Computed values

According to transition-state theory on HSE06-D3(BJ)//r2SCAN+rVV10, 1,3-dimethylimidazol-2-ylidene adsorbed on methylated amorphous SiO2 (a model of SiOCH), with 2.8 Si-CH3 and 1.4 OH per nm² (1.45 nm² cell) (remark: not checked against measurements; one patch of a glass that a learned potential made; the slab may have a lower form) has an Arrhenius activation energy of molecular desorption at 250 °C of 1.18 eV, a log10[k_des,mol (s⁻¹)] at 150 °C of 3.2, a log10[k_des,mol (s⁻¹)] at 250 °C of 5.9, a log10[k_des,mol (s⁻¹)] at 350 °C of 7.7 and a log10[k_des,mol (s⁻¹)] at 450 °C of 9.0.